Simulation summary

With MACE-MPA-0 (machine-learned potential), we obtain for Zr2GeSiS8 [Pmmm] an energy of formation of -0.72 eV per atom. Calculations on PtCoGeSi [P21] with DFT-r2SCAN (remark: doubtful: it includes the strain energy of another functional's geometry) yield an energy of formation of -0.19 eV per atom.